DFT results

| crystal | case | method | remark | log10 of the pseudo-first-order Eyring rate constant per bond in s⁻¹ at 80 °C and 1 mol/L etchant | log10 of the pseudo-first-order Eyring rate constant per bond in s⁻¹ at 160 °C and 1 mol/L etchant |
|---|---|---|---|---|---|
| the aqueous cleavage of the Ge-Si bond of Ge(SiH3)2(OH)-SiH3 (a cluster model of SiGe) by acid hydrolysis with H3O⁺ | 3 further explicit waters, etchant at 1 mol/L, direct path with no adduct | ωB97M-V/C-PCM//B3LYP-D4 | this method missed its lab check; the change with temperature is unreliable; probably too high, as the hydronium must stay beside the bond; ωB97M-V's barriers for Ge and SiGe are far above those from measured etch rates | -16.6 | -12.9 |